| Crystal | Space group | System | Functional | Near-Fermi-level density of states (DOS, window half-width ≈ 0.2 eV) [states/eV per atom] | Spin polarisation in the vicinity of the Fermi level [%] | Highest spin magnetic moment among all atomic sites [Bohr magnetons] |
|---|---|---|---|---|---|---|
| rhombohedral CdFe4Mn2Pb | R-3m | on the lattice of Mn2Fe4CdGe | TPSS | 1.309 | -24.21 | 2.212 |